First-principles data

crystal	system	functional	remark	result
hydrogen-passivated Si(100)-2×1 surface with one hydrogen atom on each dimer atom	etch step H2O2(g) → H2O (near the surface, with no covalent bond to it) + O (on the site's neighbour Si and a further Si), with the surface's Si-Si and P-Si parted (the first reaction of H2O2 near the Si-Si back bond of (*Si)2(*SiH)SiH; doped with P; P in place of a subsurface Si, two bonds from the site), simulation box with 1.18 nm² in-plane area	r2SCAN+rVV10	a state is metallic, and so sensitive to the k-mesh	change in the cell's outward dipole (at the transition state, from the surface before the step) -0.19 e Å; Hirshfeld charge of the reacting Si atom (at the transition state) 0.05 e
(101) face of α-cristobalite SiO$_2$ carrying 4.9 NH$_2$ per nm²	etch step (*O)SiF3 + HF(g) + HF(g) → *OH + HF(g) + SiF4(g) (HF breaking the last Si-O back bond, with a second HF as the proton's relay; once the site has reacted with 2 HF), simulation box with 1.63 nm² in-plane area	r2SCAN+rVV10	the surface is metastable, as it has a lower form	change in the cell's outward dipole (after the step, with any gaseous product gone, from the surface before the step) 0.13 e Å